First-principles data

Ti₅Ge₃ in P6₃/mcm, Pt_Ti defect (8-fold site), 1 of 20 replaced / r²SCAN / lattice constant a: 7.542 angstrom / c-axis lattice parameter: 5.198 angstrom / average bond length at the dopant site (8 nearest neighbors): 2.675 angstrom / lattice volume change on a per-atom basis: -0.141 %
SnSe2, Bi substituting for Se in a sheet, 1 in 24 / r2SCAN+D3(BJ) (remark: doubtful: it includes the strain energy of another functional's geometry) / substitutional energy: 2.1 eV
TiAg, (101)-cut slab, thickness of about 14 Å, with substitution of the outermost Ag by Cd / r²SCAN / electronic DOS in a window of about ±0.2 eV centered on the Fermi energy: 0.621 states/eV per atom
Ni₃Cu₂Ga(1 0 0) slab in Cmmm, 3.7 Å thick film / HSE (remark: doubtful: it includes the strain energy of another functional's geometry) / specific surface energy: 1.8 J m-2
Ti2Pt3Zn2 in R-3m / r2SCAN+SOC / E_f: -0.8 eV/atom
Ti2MoAu in Fm-3m, (110) surface, 4.5 Å film / GGA-PBEsol / specific surface energy: 2.1 J m-2
Rh₂Ni₃(0 0 1) slab in Immm, 6.4 Å thick film / HSE12s / electron work function: 4.0 eV
Hf3Zr3TiN7 in I4mm, P substituting for N (site 5 of 7), 14.3% P / r²SCAN / lattice constant a: 3.236 angstrom / c-axis lattice parameter: 34.12 angstrom / average bond length at the dopant site (6 nearest neighbors): 2.656 angstrom / lattice volume change on a per-atom basis: 10.50 %